{"compound": "InAlTe3 (indium aluminum telluride)", "space_group": "P63/mmc", "system": "under an applied pressure of 4 GPa", "method": "PBE", "volumetric strain [%]": -7.645}
{"compound": "Sb2 Se2 Te1", "space_group": "R3m", "system": "(0001) in-plane biaxial strain of +1%", "method": "PBE+D3(BJ)", "remark": "without LO-TO splitting", "ω_max(Γ) [cm⁻¹]": 187}
{"compound": "vacancy-ordered double perovskite K2PtBr6", "space_group": "Fm-3m", "system": "(001) in-plane biaxial strain of -1.5%", "method": "LDA", "remark": "doubtful", "direction-averaged optical dielectric constant": 5.124, "directionally averaged long-wavelength refractive index": 2.264}
{"compound": "Ga2Al3Sb5", "space_group": "Imm2", "method": "LDA", "directionally averaged hole effective mass (harmonic mean) [m_e]": 0.103}
{"compound": "Ag3Zn3AlSn", "space_group": "Pm", "method": "SevenNet-0 (machine-learned potential)", "formation energy [eV atom⁻¹]": -0.01}
{"compound": "W-Al compound W2Al", "space_group": "P42/mnm", "method": "PBEsol", "average DOS within approximately ±0.4 eV of the Fermi level [states/eV per atom]": 0.529}
{"compound": "S1 Se1 Zr1", "system": "free-standing 2D crystal, isotropic in-plane strain of +3%", "method": "r2SCAN", "electron band mass [m_e]": 0.60}
{"compound": "In3Ga4AlP8 (indium gallium aluminum phosphide)", "space_group": "Pm", "method": "HSE06+D3(BJ)-ATM", "calculated minimum direct energy gap [eV]": 1.871}
{"compound": "elpasolite Cs2AgBiCl6", "system": "(111) in-plane biaxial strain of -1.2%", "method": "PBE", "directionally averaged hole effective mass (harmonic mean) [m_e]": 0.455, "strain energy per atom [meV/atom]": 1.111, "⟨σ∥⟩ (tension positive) [GPa]": -0.395}
{"compound": "PbZrO3 (lead zirconium oxide)", "space_group": "Amm2", "system": "(010) in-plane biaxial strain of +1.6%", "method": "r2SCAN", "distance from zirconium to the furthest atom in its first coordination sphere [Å]": 2.227, "strain component in the direction normal to (010) [%]": -1.199}
{"compound": "C2 Nb1 Si1", "space_group": "P3m1", "system": "under uniaxial strain of +2% in the [11-20] direction", "method": "optB86b-vdW", "average DOS within approximately ±0.4 eV of the Fermi level [states/eV per atom]": 0.238}
{"compound": "Mg2CdZnTe4 (magnesium cadmium zinc telluride)", "space_group": "R3m", "method": "LDA", "cell volume per atom [Å³ per atom]": 31.6}
{"compound": "tetragonal SrTiO3", "system": "[001] axis strained by +2%, remaining dimensions unchanged", "method": "rigid-ion Morse (force field)", "remark": "doubtful", "strain energy per atom [meV/atom]": 3.583, "uniaxial stress (tension positive) [GPa]": 4.597}
{"compound": "Mn5Si3-type Y5Si3", "system": "under uniaxial strain of -1.5% in the [0001] direction", "measured": "unstrained Y5Si3 (P63/mcm): band gap 0 eV (a metal, no gap)", "method": "LDA", "calculated E_gap [eV]": 0.00}
{"compound": "Al8 As3 P2 Sb3", "space_group": "P3m1", "system": "under uniaxial strain of -2.4% in the [0001] direction", "method": "HSE06@PBE", "calculated E_gap [eV]": 0.73}
{"compound": "TaMoN2", "space_group": "P63/mmc", "system": "-1.5% biaxial strain in the (10-10) plane", "method": "MACE-MPA-0 (machine-learned potential)", "cell volume per atom [Å³ per atom]": 10.4}